Calculated properties

We ran PET-OMAD-S (machine-learned potential) on CuIr2Zn(110) [P4mm] (3.8 Å film) and found that its specific surface energy is 2.38 J/m^2.
We ran r²SCAN on the (11-20) surface of Al5As2Sb3 [R3m] (6.3 Å film) and found that its specific surface energy is 0.70 J/m^2.